## BaZnV2O7 in P21/c, at 300 K
r²SCAN results
wavenumber below which vibrational modes carry 50% of the heat current: 54 1/cm
wavenumber below which vibrational modes carry 90% of the heat current: 419 1/cm

## NiCrO(PO4) in C2/c, at 300 K
r2SCAN+U results
wavenumber below which vibrational modes carry 50% of the heat current: 94 1/cm
wavenumber below which vibrational modes carry 90% of the heat current: 226 1/cm

## BaO5PdTb2 in No. 127, at T = 300 K
r²SCAN results
wavenumber below which vibrational modes carry 50% of the heat current: 63 1/cm
wavenumber below which vibrational modes carry 90% of the heat current: 287 1/cm

## Mg14MnNiO16 in No. 123, at T = 600 K
r2SCAN+U results
wavenumber below which vibrational modes carry 50% of the heat current: 93 1/cm
wavenumber below which vibrational modes carry 90% of the heat current: 322 1/cm

## cubic K2O3Sn2, at T = 300 K
r²SCAN results
wavenumber below which vibrational modes carry 50% of the heat current: 30 1/cm
wavenumber below which vibrational modes carry 90% of the heat current: 100 1/cm

## NdZnAsO in P4/nmm, at 600 K
r²SCAN results
wavenumber below which vibrational modes carry 50% of the heat current: 63 1/cm
wavenumber below which vibrational modes carry 90% of the heat current: 390 1/cm

## BaCoCuO5Y in No. 99, at T = 300 K
r2SCAN+U results
wavenumber below which vibrational modes carry 50% of the heat current: 68 1/cm
wavenumber below which vibrational modes carry 90% of the heat current: 300 1/cm

## InSe4Sn2 in No. 122, at T = 300 K
r2SCAN+rVV10 results
wavenumber below which vibrational modes carry 50% of the heat current: 23 1/cm
wavenumber below which vibrational modes carry 90% of the heat current: 75 1/cm

## AsBiCaMg2 in No. 156, at T = 600 K
r2SCAN+rVV10 results
wavenumber below which vibrational modes carry 50% of the heat current: 41 1/cm
wavenumber below which vibrational modes carry 90% of the heat current: 117 1/cm

## AgCrSnSe4 in Imma, at 300 K
r²SCAN results
wavenumber below which vibrational modes carry 50% of the heat current: 30 1/cm
wavenumber below which vibrational modes carry 90% of the heat current: 88 1/cm

## Cu2MgS2Se2Si in No. 42, at T = 600 K
r²SCAN results
wavenumber below which vibrational modes carry 50% of the heat current: 36 1/cm
wavenumber below which vibrational modes carry 90% of the heat current: 117 1/cm

## CeHf7O16 in P1, at 600 K
r²SCAN results
wavenumber below which vibrational modes carry 50% of the heat current: 53 1/cm
wavenumber below which vibrational modes carry 90% of the heat current: 179 1/cm

## ordered BaW0.5Mo0.5O4 in No. 82, at T = 300 K
r²SCAN results
wavenumber below which vibrational modes carry 50% of the heat current: 44 1/cm
wavenumber below which vibrational modes carry 90% of the heat current: 146 1/cm

## Cu2CoO3 in Pmmn, at 600 K
r2SCAN+U results
wavenumber below which vibrational modes carry 50% of the heat current: 67 1/cm
wavenumber below which vibrational modes carry 90% of the heat current: 238 1/cm

## antiperovskite BiCa3N in No. 221, at T = 600 K
r²SCAN results
wavenumber below which vibrational modes carry 50% of the heat current: 69 1/cm
wavenumber below which vibrational modes carry 90% of the heat current: 274 1/cm

## Cl4NpO in No. 87, at T = 300 K
r2SCAN+rVV10 results
wavenumber below which vibrational modes carry 50% of the heat current: 49 1/cm
wavenumber below which vibrational modes carry 90% of the heat current: 346 1/cm

## pyrite-type PdN2 in Pa-3, at 600 K
r²SCAN results
wavenumber below which vibrational modes carry 50% of the heat current: 90 1/cm
wavenumber below which vibrational modes carry 90% of the heat current: 135 1/cm

## Sr4PtTi3O12 in P4/m, at 300 K
r²SCAN results
wavenumber below which vibrational modes carry 50% of the heat current: 154 1/cm
wavenumber below which vibrational modes carry 90% of the heat current: 346 1/cm

## BiO6PtSb in No. 163, at T = 300 K
r²SCAN results
wavenumber below which vibrational modes carry 50% of the heat current: 58 1/cm
wavenumber below which vibrational modes carry 90% of the heat current: 161 1/cm

## As2O7Ti in No. 14, at T = 300 K
r²SCAN results
wavenumber below which vibrational modes carry 50% of the heat current: 56 1/cm
wavenumber below which vibrational modes carry 90% of the heat current: 225 1/cm

## monoclinic Ca2Nb2O7, at T = 600 K
r²SCAN results
wavenumber below which vibrational modes carry 50% of the heat current: 59 1/cm
wavenumber below which vibrational modes carry 90% of the heat current: 309 1/cm

## orthorhombic SiS2 in Ibam, at 600 K
r2SCAN+rVV10 results
wavenumber below which vibrational modes carry 50% of the heat current: 146 1/cm
wavenumber below which vibrational modes carry 90% of the heat current: 326 1/cm

## CuInSiSe4 in I-4, at 600 K
r2SCAN+rVV10 results
wavenumber below which vibrational modes carry 50% of the heat current: 31 1/cm
wavenumber below which vibrational modes carry 90% of the heat current: 54 1/cm

## Ba3HfO9Zr2 in No. 164, at T = 600 K
r²SCAN results
wavenumber below which vibrational modes carry 50% of the heat current: 100 1/cm
wavenumber below which vibrational modes carry 90% of the heat current: 301 1/cm

## Cr4CuSe8Zn in No. 216, at T = 600 K
r²SCAN results
wavenumber below which vibrational modes carry 50% of the heat current: 47 1/cm
wavenumber below which vibrational modes carry 90% of the heat current: 107 1/cm

## Ca3GaP3 in Cmce, at 600 K
r²SCAN results
wavenumber below which vibrational modes carry 50% of the heat current: 45 1/cm
wavenumber below which vibrational modes carry 90% of the heat current: 139 1/cm

## FeO8Pt3 in No. 186, at T = 600 K
r²SCAN results
wavenumber below which vibrational modes carry 50% of the heat current: 56 1/cm
wavenumber below which vibrational modes carry 90% of the heat current: 141 1/cm

## Gd2O2Te in No. 139, at T = 300 K
r²SCAN results
wavenumber below which vibrational modes carry 50% of the heat current: 82 1/cm
wavenumber below which vibrational modes carry 90% of the heat current: 398 1/cm

## KNaGeO3 in Pna21, at 300 K
r²SCAN results
wavenumber below which vibrational modes carry 50% of the heat current: 52 1/cm
wavenumber below which vibrational modes carry 90% of the heat current: 317 1/cm

## ordered SrBr1.6Cl0.4 in No. 85, at T = 300 K
r2SCAN+rVV10 results
wavenumber below which vibrational modes carry 50% of the heat current: 30 1/cm
wavenumber below which vibrational modes carry 90% of the heat current: 94 1/cm

## CrNaSe2 in No. 166, at T = 300 K
r²SCAN results
wavenumber below which vibrational modes carry 50% of the heat current: 91 1/cm
wavenumber below which vibrational modes carry 90% of the heat current: 155 1/cm

## InP3O9 in Cc, at 300 K
r²SCAN results
wavenumber below which vibrational modes carry 50% of the heat current: 45 1/cm
wavenumber below which vibrational modes carry 90% of the heat current: 250 1/cm